First-principles data

According to PET-OMAD-S (machine-learned potential), Ga7AlP3As5 (space group Pm) (remark: without LO-TO splitting) has a maximum zone-center phonon frequency (no LO-TO splitting) of 421 cm-1. At the GGA-PBEsol level, KInF4 (space group I-4m2) shows a minimum optical phonon frequency ω_min at the Γ point (imaginary modes negative) of -148.5 cm-1. According to GGA-PBEsol, CdSnO3 (space group R32) (biaxial ε∥ = -1.6%, (11-20) plane) has an electron effective mass of 0.15 mₑ. At the PET-OMat-S (machine-learned potential) level, Hf3Nb3CN5 (space group P4mm) (remark: without LO-TO splitting) shows a maximum zone-center phonon frequency (no LO-TO splitting) of 581 cm-1. At the GGA-PBE level, Na2HfMoO6 (space group R3) (remark: doubtful) shows an electron effective mass of 0.63 mₑ. At the GGA-PBE level, AuMn (space group Pm-3m) (fixed NiMn cell) shows a net magnetization of 1.7 μB per atom. At the HSE level, Al4PBi2Sb (space group Pmm2) shows a calculated minimum direct band gap of 0.903 eV. According to PET-OMat-S+D3(BJ) (machine-learned potential), MgZn3O4 (space group I-42m) (+1.5% biaxial strain in the (100) plane) has a strain energy of 1.757 meV/atom and a direction-averaged in-plane stress σip (positive for tension) of 1.524 GPa.